DFT results

| Crystal | Case | Functional | Remark | Result |
|---|---|---|---|---|
| host oxygen atom close to the Si4O5N2/Si(001) interface | 0.5 Å into the amorphous Si4O5N2 from interface 2, total charge +1, reaction: H in a bond of the channel → H on the interface's O | r2SCAN | one path at one site in one model; not checked against measurements | forward barrier height 1.51 eV; reverse barrier 0.94 eV; energy of reaction (final minus initial state) 0.57 eV |
| two CdI2-type ZnBr2 monolayers stacked antiparallel in AbC AcB stacking | sites lettered from the bottom, anions in capitals | optB86b-vdW | not checked against measurements | electrostatic potential of the top vacuum region relative to the bottom one 5.9 mV; rigid-layer shear mode frequency 13.7 cm^-1; rigid-layer compressional mode frequency 28.7 cm^-1; change in average atomic-site electrostatic potential from the bottom layer to the top layer 6.2 mV |